Simulation summary

| compound | space group | method | magnetization M [Bohr magnetons per atom] |
|---|---|---|---|
| strontium ruthenium technetium oxide Sr₂RuTcO₆ | #63 | r2SCAN | 0.00 |